According to DFT-PBEsol, AuCs2H5 (space group I4mm, tetragonal) has a m_h* (harmonic average over directions) of 1.258 m_0, an arithmetic mean of the Voigt and Reuss shear moduli of 5.07 GPa, a modulus of elasticity (Hill average) of 13.30 GPa, a stiffness matrix element C11 of 17.86 GPa and a stiffness matrix element C12 of 7.87 GPa.
At the N12 level, Ti2PbMgO6 (space group Pmm2, orthorhombic) (remark: doubtful) shows a m_h* (harmonic average over directions) of 1.747 m_0.
According to DFT-PBEsol, Ga2Al2As3Sb (space group Amm2, orthorhombic) has a m_h* (harmonic average over directions) of 0.115 m_0, an arithmetic mean of the Voigt and Reuss shear moduli of 37.34 GPa, a modulus of elasticity (Hill average) of 93.96 GPa, a maximum phonon frequency at Γ (simulation cell) of 362.4 cm⁻¹, a Hill-averaged Poisson ratio of 0.258 and an empirical Vickers hardness estimate of 5.638 GPa.
At the DFT-PBEsol level, MgYNS (space group P4/mmm) shows a m_h* (harmonic average over directions) of 0.325 m_0, an arithmetic mean of the Voigt and Reuss shear moduli of 80.61 GPa, a modulus of elasticity (Hill average) of 195.5 GPa, a stiffness matrix element C11 of 274.9 GPa and a stiffness matrix element C12 of 70.31 GPa.